Al₂NP (space group Cm), Ge replacing P (Ge_P), under -2.25% of biaxial strain in the (10-10) plane (on the ordered crystal's own axes), 1 in 8; HSE06 (remark: doubtful: the moment doesn't fit the electron count, so bands are partly filled on this k-mesh); computed gap between filled and empty levels 0.000 eV; net spin moment of the cell 0.731 μB; largest spin moment on one atom 0.204 μB
In2AlSbAs2 (space group P3m1), neutral Al-on-Sb antisite, 24-atom cell; LDA; computed gap between filled and empty levels 0.000 eV
Sn₂GeSSe₅ (space group P1); PBEsol+D3(BJ); computed gap between filled and empty levels 0.072 eV
W₃MoSe₆Te₂ (space group P3m1), Cl replacing Te (Cl_Te) (site 2 of 2), 1 in 8; PBE+D3(BJ); computed gap between filled and empty levels 0.000 eV
ordered HgS₀.₅Te₀.₅ (space group P6₃mc), neutral missing Hg atom (V_Hg) (next to 1 S and 3 Te), 32-atom cell; LDA; computed gap between filled and empty levels 0.000 eV
ordered Sn₀.₁₂₅Ge₀.₈₇₅ (space group Pmm2), neutral Sn-on-Ge antisite (Sn_Ge) (site 3 of 7), 32-atom cell; HSE06; computed gap between filled and empty levels 0.113 eV
Ga₂NAs (space group P4̄m2), neutral native N interstitial (Nᵢ), 32-atom cell; LDA (remark: doubtful: the moment doesn't fit the electron count, so bands are partly filled on this k-mesh); computed gap between filled and empty levels 0.000 eV
Ga₄PAs₂Sb (space group P3m1); SCAN; computed gap between filled and empty levels 0.000 eV
shandite Co₃Sn₂S₂; PBE; computed gap between filled and empty levels 0.000 eV
CuAu-I-type GaAs₀.₅Sb₀.₅, Se replacing Sb (Se_Sb), 1 in 8; r²SCAN; computed gap between filled and empty levels 0.000 eV
InAl₂P₂As (space group P3m1), O replacing P (O_P) (next to 1 Al and 3 In), 1 in 8; PW91 (remark: doubtful: the moment doesn't fit the electron count, so bands are partly filled on this k-mesh); computed gap between filled and empty levels 0.000 eV
ordered Si₀.₅Ge₀.₅ (space group P1), Mn replacing Si (Mn_Si) (site 5 of 5), 1 in 15; PBEsol; computed gap between filled and empty levels 0.000 eV
SiGe5N8 (space group Pm), Al substituting for Ge (site 5 of 5), 1 in 10; HSEsol; computed gap between filled and empty levels 0.000 eV
ordered Sn₀.₁₂₅Si₀.₃₇₅Ge₀.₅ (space group P4̄3m), neutral missing Ge atom (V_Ge), 32-atom cell; LDA; computed gap between filled and empty levels 0.000 eV
ordered In₀.₂₅Ga₀.₇₅As (space group P4̄3m), Si replacing As (Si_As), 6.25% Si; vdW-DF-C09; computed gap between filled and empty levels 0.000 eV
β-Ge₃N₄, neutral native N interstitial (Nᵢ), 28-atom cell; HSE06@PBE; computed gap between filled and empty levels 2.112 eV; net spin moment of the cell 1 μB; largest spin moment on one atom 0.290 μB